rev-vdW-DF2//r²SCAN+rVV10 gives the reaction HfCp(NMe2)3 → Hf(C5H5)(NMe2)2* + NMe2* (HfCp(NMe2)3 = (cyclopentadienyl)tris(dimethylamido)hafnium) at a full inhibitor layer of acetylacetone (enol) (bound by Hacac → C5H7O2* + ½ H2; 2.5 per nm²) on clean (0001) facet of Ru (slab cell with a surface area of 1.57 nm²) (remark: not checked against measurements; the inhibitors move aside, over an unknown barrier) a reaction energy to the adsorbed products, relative to the separated reactants of 0.28 eV.